Computed values

orthorhombic Pd3Pb3Bi4 (space group Fmmm), (111) facet
functional: r²SCAN+rVV10
remark: perhaps lowered by a distortion
surface energy per unit area: 0.55 J m⁻²

Fe23B6 (space group Cmmm), (010) surface
functional: DFT (r2SCAN)
surface energy per unit area: 2.48 J m⁻²

tetragonal MgCu2Si2 (space group I4/mmm), (101) facet
functional: DFT (PBEsol)
surface energy per unit area: 1.12 J m⁻²

tetragonal Be5Sb2Te4 (space group I41/amd), (103) facet
functional: DFT (r2SCAN)
remark: may be polar
surface energy per unit area: 0.56 J m⁻²

monoclinic NaNbS6 (space group Cc), (010) facet
functional: r²SCAN+rVV10
surface energy per unit area: 0.24 J m⁻²

monoclinic NbCu2Au15In2 (space group C2/m), (123) facet
functional: DFT (r2SCAN)
remark: perhaps lowered by a distortion
surface energy per unit area: 0.92 J m⁻²

triclinic CuMg6Ni11O18 (space group P-1), (101) facet
functional: r²SCAN+U
surface energy per unit area: 1.53 J m⁻²

SrScZr2N4 (space group R-3m), (0001) surface
functional: DFT (r2SCAN)
surface energy per unit area: 1.25 J m⁻²

tetragonal YMg3(AsO4)(SO4)3 (space group P-4m2), (112) facet
functional: DFT (r2SCAN)
surface energy per unit area: 1.17 J m⁻²

SrCaN (space group R-3m), (0001) surface, another cut
functional: r²SCAN+rVV10
surface energy per unit area: 0.52 J m⁻²

TaNb2O6 (space group P-421m), (001) surface
functional: DFT (r2SCAN)
surface energy per unit area: 1.25 J m⁻²

Pt11Ge6 (space group Amm2), (101) surface
functional: DFT (PBEsol)
surface energy per unit area: 1.29 J m⁻²

orthorhombic SbTe3 (space group Cmcm), (111) facet
functional: r²SCAN+D4
remark: perhaps lowered by a distortion
surface energy per unit area: 0.11 J m⁻²

cubic Mg4Ga6Se13 (space group I-43m), (110) facet
functional: r²SCAN+rVV10
remark: may be polar
surface energy per unit area: 0.49 J m⁻²

antiperovskite copper palladium nitride, (111) facet
functional: DFT (r2SCAN)
surface energy per unit area: 1.60 J m⁻²

orthorhombic Ni7Pt4Te (space group Immm), (001) facet
functional: DFT (r2SCAN)
surface energy per unit area: 0.11 J m⁻²